At the PET-OMat-S+D3(BJ) (machine-learned potential) level, a neutral Cu interstitial in PbSi3C4 (Pmm2) (32-atom cell, from the pure elements) shows a formation energy of 3.89 eV.

At the r2SCAN level, tin(IV) sulfide (Fd-3m, cubic) shows a vL (polycrystal) of 4.451 km/s, a transverse elastic wave velocity in the polycrystal of 2.639 km/s and a Debye temperature derived from elastic moduli of 303.0 K.

According to PBEsol, a (100)-oriented ordered Ge0.5Si0.5O2 surface (P-421m, tetragonal) (d_slab = 8.6 Å) has a computed Eg of 2.97 eV.

At the PBE level, Hf substituting for Zr (next to 2 Al, 3 Pb and 6 Zr) in Zr4AlPb (P-6m2) (1 in 24) shows a D(E) averaged from about 0.4 eV below to about 0.4 eV above EF of 0.743 states/eV per atom.

At the WC level, P_{Se} (site 1 of 2) in KLi2NaSe2 (P4mm, tetragonal) (25% P-doped, under +1% (001) epitaxial strain) shows a total spin magnetic moment of the cell of 1 μB and a largest local spin magnetic moment μ_spin of 0.512 μB.

At the WC level, a neutral Ba vacancy in Ba2MgReO6 (Fm-3m) (30-atom cell) (remark: doubtful) shows a D(E) averaged from about 0.4 eV below to about 0.4 eV above EF of 0.185 states/eV per atom.

At the PBEsol level, W_{V} in C2TaV (R-3m, rhombohedral) (doped with 14.3% tungsten) shows a D(E) averaged from about 0.4 eV below to about 0.4 eV above EF of 0.405 states/eV per atom.

At the PET-OMAD-S (machine-learned potential) level, a (11-20)-oriented ordered InP0.5As0.5 surface (R3m, rhombohedral) (d_slab = 8.6 Å) shows a surface energy γ of 0.59 J m⁻².

According to PBE+D3(BJ), an ultrathin sheet of ε-indium monoselenide (P-6m2, hexagonal) (thickness of 3 layers) has a cleaving energy of 0.31 J m⁻².

At the PBE level, Cl substituting for S in Al2S3 (R-3c) (1 in 18) shows a computed largest energy gap near the Fermi level of 2.303 eV and a computed highest occupied to lowest unoccupied eigenvalue gap of 0.000 eV. Experimentally, undoped Al2S3 (α, P61) has a band gap of 4.1 eV (300 K).

At the HSE06 level, an ultrathin sheet of SbScTe3 shows an ionization potential of 5.43 eV.

At the PBEsol level, zinc tin nitride (P-6m2, hexagonal) shows an a of 3.630 Å, a unit-cell edge length c of 4.487 Å, a ρ of 6.877 g/cm3, a mean NN distance of 2.096 Å and a closest atom–atom distance of 2.096 Å.